{"formula": "YScGa", "sg": "Pnma", "xc": "PBEsol", "cell volume per atom [Å^3/atom]": 22.9}